Simulation summary

## ScInN2, (010) film, about 8 Å thick ({110} on the underlying cubic axes)
HSE06 hybrid DFT results
theoretical energy band gap: 0.62 eV

## rhombohedral Na3YCl6 (space group R-3), (11-20) surface plane, film thickness 7.0 Å
DFT (PBE) results
theoretical energy band gap: 4.59 eV

## monoclinic Sn4Ge3 (space group C2/m), (001) surface plane, film thickness 6.2 Å
r2SCAN meta-GGA results
theoretical energy band gap: 0.00 eV

## hexagonal WMo2N3 (space group P-6m2), (11-20) surface plane, film thickness 7.1 Å
DFT (PBE) results
theoretical energy band gap: 0.00 eV

## 4H-Ge (space group P63/mmc), (0001) surface plane, 19.7 Å slab, dangling bonds saturated with H
HSE06 hybrid DFT results
theoretical energy band gap: 0.78 eV

## Sr3ZrSn2O9 (space group Cmmm)
HSE06@PBE results
theoretical energy band gap: 4.41 eV

## InGaSe2 (space group Cm), sheet, 2 layers
PBE+D3(BJ) results
theoretical energy band gap: 1.25 eV

## MoSTe (space group P3m1), sheet, 4 layers
PBE+D3(BJ) results
theoretical energy band gap: 0.00 eV